Simulation summary

| formula | space group | case | functional | remark | result |
|---|---|---|---|---|---|
| SiCl on Rh(111) with 15.9 preadsorbed Si atoms per nm² | - | 1.01 nm² of surface per periodic cell | r2SCAN+rVV10//rev-vdW-DF2 | the same calculation in rev-vdW-DF2 missed its lab check on clean surfaces; the slab's lower magnetic state isn't used | formation energy taking SiH4(g), HCl(g) and H2(g) as reference states -1.48 eV; weakening of adsorption relative to the clean surface (positive if weaker) 1.60 eV |
| Cu(111) with adsorbed CH3C(CH3)OH | - | - | RPBE//rev-vdW-DF2 | the same calculation in rev-vdW-DF2 missed its lab check | formation energy taking CH4(g), H2O(g) and H2(g) as reference states 4.19 eV |
| WSi2 | I4/mmm | neutral W vacancy | r2SCAN | not checked against measurements; may not be converged with the cell's size | E_form vs. elemental bulk W 3.25 eV |
| a-InGaZnO (In:Ga:Zn = 3:1:2) with one O atom replaced by F | - | threefold O site in the pristine host with Ga at 1.80 Å and In at 2.07 and 2.24 Å, EF = EC, ½F2 and ½O2 as references | HISS | a learned potential made the glass; not checked against measurements; one site in one model; the ion has left its site, so it's more like an interstitial near a neutral vacancy | E_form, charge state -1 -0.03 eV |
| adsorbed Ni(CH2CHCH) on Ni/Si-terminated NiSi(111) | - | - | rev-vdW-DF2 | this method missed its lab check | formation energy w.r.t. Ni(s) + CH4(g) + H2(g) 1.71 eV |
| interstitial H near the a-Al2O3/a-In3GaZn2O8 interface | - | site in a-Al2O3 at 5.8 Å from interface no. 1, bound to 1 O in the +1 state and to 2 Al in the -1 state, Fermi energy at the a-In3GaZn2O8 valence band edge, vs. H2 molecules | r2SCAN | one site in one model; its depth differs with its charge; not checked against measurements | E_form(q = +1) -1.67 eV; E_form(q = -1) 3.55 eV |
| near-interface V_N in a pseudomorphic Al0.25Ga0.75N/GaN(0001) heterostructure | - | 1.0 Å into the Al0.25Ga0.75N from interface 1, the Ga face, (0001), of GaN against Al0.25Ga0.75N, at a site bonded to 4 Ga, Fermi level at the VBM of GaN, against N2 molecules | r2SCAN | one site in one model; not checked against measurements | E_form(q = +3) 1.93 eV; E_form(q = +2) 1.87 eV; E_form(q = +1) 1.78 eV; E_form(q = 0) 4.25 eV; E_form(q = -1) 6.88 eV |
| chlorine substituting for oxygen in amorphous indium gallium oxide with In:Ga = 1:1 | - | for EF at the conduction band minimum and ½Cl2 and ½O2 reservoirs, at the oxygen site formerly bound to gallium at 1.85, 1.88 and 2.04 Å | HSE06 | a learned potential made the glass; not checked against measurements; one site in one model | E_form, charge state +1 2.22 eV |
| O vacancy near the amorphous SiO2/amorphous InGaZnO4 interface | - | 2.2 Å from interface 1 in a-InGaZnO4, coordinated by 1 Ga, 1 In and 1 Zn, EF at the a-InGaZnO4 VBM, chemical potential referenced to O2 molecules | HSE06 | one site in one model; a lower structure may be missing; not checked against measurements | E_form(q = +2) -1.54 eV |
| oxygen vacancy in amorphous In–Zn–O (In:Zn = 2:1) | - | site-averaged, Fermi level at the conduction band minimum (n-type limit), ½O2 reference | r2SCAN | a learned potential made the glass; not checked against measurements | E_form, charge state +2 1.89 eV |
| Cl at an interstitial site in a-InGaZnO4 | - | at a site where it rests at charge -1 as a chloride ion, with Cl bonded to In at 2.58 Å, Fermi level at the conduction band minimum, against ½Cl2 | HISS | a learned potential made the glass; not checked against measurements; one site in one model | E_form, charge state -1 -1.71 eV |
| cyclo[C(CH3)CH2CH2CHCH] adsorbed on Ru(0001) | - | - | RPBE//rev-vdW-DF2 | the same calculation in rev-vdW-DF2 missed its lab check | formation energy ΔEf with respect to gaseous CH4 and H2 6.36 eV |
| atomic Ni adsorbed on Al/Ni-terminated NiAl(110) precovered with 2.1 I per nm² | - | 0.94 nm² of surface per periodic cell | rev-vdW-DF2 | this method missed its lab check on clean surfaces | formation energy, Ni(s) reference 0.63 eV; weakening of adsorption relative to the clean surface (positive if weaker) -0.33 eV |
| oxygen interstitial defect in a-In-Zn-O, In/Zn = 1/5 | - | at a site where it rests at charge 0 as a peroxide ion, with O bonded to Zn at 1.99 Å, In at 2.21 Å, and O bonded to Zn at 2.03 Å, In at 2.20 Å, In at 2.47 Å, Fermi level at the conduction band minimum, against ½O2 | HSE06 | a learned potential made the glass; not checked against measurements, and a related check on crystals missed; a single hole may be bound too weakly; one site in one model; includes a lasting rearrangement of the glass | E_form, charge state -1 0.43 eV |
| F on O's site in amorphous In-Ga-Zn oxide (In:Ga:Zn = 1:4:1) | - | at an O site originally bonded to Ga at 1.83 Å, Ga at 1.87 Å, In at 2.25 Å, Fermi level at the conduction band minimum, against ½F2 and ½O2 | r2SCAN | a learned potential made the glass; not checked against measurements; one site in one model | E_form, charge state +1 -0.53 eV; E_form, charge state -1 1.12 eV |
| Mo(HCl)(NH2)Cl3 on Mo/N-terminated β-Mo2N(001) | - | - | optB88-vdW//rev-vdW-DF2 | the same calculation in rev-vdW-DF2 missed its lab check | reaction energy to form it from solid molybdenum and gaseous HCl, NH3 and H2 -6.62 eV |
| SiFCH3 on CsCl-structured RuSi(110), mixed Ru/Si termination | - | - | rev-vdW-DF2 | this method missed its lab check | formation energy (gas-phase reference states: CH4, SiH4, HF, H2) -1.97 eV |
| AlH3I adsorbed on the (110) facet of Al3Ta with Al as the terminating layer | - | - | optB88-vdW//rev-vdW-DF2 | the same calculation in rev-vdW-DF2 missed its lab check | formation energy w.r.t. Al(s) + HI(g) + H2(g) -2.56 eV |
| CCHCHCHCH ring adsorbed on Mo(321) | - | - | RPBE//rev-vdW-DF2 | the same calculation in rev-vdW-DF2 missed its lab check | formation energy ΔEf with respect to gaseous CH4 and H2 5.07 eV |
| MoCp2 adsorbed on Si-terminated Mo3Si(110) | - | - | RPBE//rev-vdW-DF2 | the same calculation in rev-vdW-DF2 missed its lab check | formation energy w.r.t. Mo(s) + CH4(g) + H2(g) 13.53 eV |
| Ti(NH3)Cp2 adsorbed on N/Ti-terminated TiN(100) | - | - | r2SCAN+rVV10//rev-vdW-DF2 | the same calculation in rev-vdW-DF2 missed its lab check | reaction energy to form it from solid titanium and gaseous CH4, NH3 and H2 9.90 eV |
| TaHCp adsorbed on N-terminated ε-TaN(10-11) | - | - | rev-vdW-DF2 | this method missed its lab check | formation energy w.r.t. Ta(s) + CH4(g) + H2(g) 3.05 eV |
| interstitial O2 molecule in amorphous In-Ga-Zn oxide (In:Ga:Zn = 1:1:4) | - | at a site next to a void, relaxing in charge state 0 to triplet O2 with one O not bonded to any metal and the other bonded to Zn at 2.30 Å, Fermi level at the CBM, relative to O2 gas | DD-PBE0 | a learned potential made the glass; not checked against measurements, and a related check on crystals missed; without dispersion; one site in one model | E_form, charge state -1 0.10 eV |
| cyclo[CH(SiI)CHCHCHCH] on the Si termination of tetragonal MoSi2(112) | - | - | r2SCAN+rVV10//rev-vdW-DF2 | the same calculation in rev-vdW-DF2 missed its lab check | formation energy (gas-phase reference states: HI, SiH4, CH4, H2) 3.91 eV |
| O vacancy near the amorphous Hf0.5Zr0.5O2/amorphous SiO2 interface | - | with the Fermi level at the a-Hf0.5Zr0.5O2 VBM and O2 molecules as reference state, 3.1 Å into a-SiO2 from interface 1, 2 silicon neighbors | HISS | one site in one model; not checked against measurements | E_form(q = 0) 6.45 eV |
| N on O's site in amorphous In-Zn oxide (In:Zn = 1:1) | - | at an O site originally bonded to Zn at 1.92 Å, Zn at 1.96 Å, Zn at 2.04 Å, In at 2.21 Å, Fermi level at the conduction band minimum, against ½N2 and ½O2 | DD-PBE0 | a learned potential made the glass; not checked against measurements, and a related check on crystals missed; one site in one model; includes a lasting rearrangement of the glass | E_form, charge state +1 4.83 eV |
| one added water molecule (whole or as two hydroxyls) in amorphous Ga-Zn oxide (Ga:Zn = 1:5) | - | at a site beside a void where it rests at charge 0 as two hydroxyls, with O bonded to Ga at 1.83 Å, Zn at 1.89 Å, and O bonded to Zn at 1.97 Å, Zn at 2.07 Å, Fermi level at the conduction band minimum, against water vapour | HISS | a learned potential made the glass; not checked against measurements, and a related check on crystals missed; without dispersion; one site in one model; includes a lasting rearrangement of the glass | E_form, charge state 0 -0.86 eV |
| Ir(211) with adsorbed CH2C(O)CHCHCHCH | - | - | RPBE//rev-vdW-DF2 | the same calculation in rev-vdW-DF2 missed its lab check | formation energy taking CH4(g), H2O(g) and H2(g) as reference states 6.84 eV |
| N on O's site in amorphous In-Ga-Zn oxide (In:Ga:Zn = 2:1:2) | - | at an O site originally bonded to Ga at 1.78 Å, Ga at 1.91 Å, In at 2.15 Å, Fermi level at the conduction band minimum, against ½N2 and ½O2 | DD-PBE0 | a learned potential made the glass; not checked against measurements, and a related check on crystals missed; a single hole may be bound too weakly; one site in one model | E_form, charge state 0 4.88 eV |
| F on O's site in amorphous Ga2O3 | - | at an O site originally bonded to Ga at 1.86 Å, Ga at 1.86 Å, Ga at 1.91 Å, Fermi level at the conduction band minimum, against ½F2 and ½O2 | HSE06 (relaxed in HSE06) | a learned potential made the glass; not checked against measurements; one site in one model; includes a lasting rearrangement of the glass | E_form, charge state -1 0.09 eV |
| Cl interstitial in amorphous In-Ga-Zn-O (In:Ga:Zn = 1:2:1) | - | three-coordinate chloride site when q = -1, r(Zn–Cl) = 2.31 Å, r(In–Cl) = 2.96 and 2.99 Å, EC − EF = 0, ½Cl2 reference state | DD-PBE0 | a learned potential made the glass; not checked against measurements; one site in one model | E_form, charge state -1 -2.15 eV |
| SiCl3 on Ni-terminated δ-Ni2Si(100), axes b < a < c | - | - | optB88-vdW//rev-vdW-DF2 | the same calculation in rev-vdW-DF2 missed its lab check | formation energy taking HCl(g), SiH4(g) and H2(g) as reference states -4.04 eV |